GaN, P–Be complex ($\mathrm{P_{N}}$–$\mathrm{Be_{Ga}}$), charge 0, spin 1/2, about Cs symmetry, nucleus: Be with 3 N at 1.73 to 1.74 Å and 1 P at 2.25 Å, part of the defect, 2.25 Å from the atom with the most spin by HSE => principal ⁹Be hyperfine value (smallest in size) 0.98 MHz, principal ⁹Be hyperfine value (middle in size) 5.52 MHz, principal ⁹Be hyperfine value (largest in size) 5.54 MHz